Computed values

Task: estimate the DFT-r2SCAN result for an O atom (bonded to 3 Ga; 2.86 Å from the defect) at an O vacancy (charge 0; the missing O was bonded to 3 Ga; nearest metals Ga at 1.5 Å, Ga at 1.7 Å, Ga at 2.2 Å, Ga at 3.3 Å and Ga at 3.5 Å) in non-crystalline Ga2O3 (remark: such values missed their lab check; a learned potential made the glass).
Answer: nuclear quadrupole coupling constant C_Q of ¹⁷O 5.18 MHz and electric-field-gradient (EFG) asymmetry η 0.40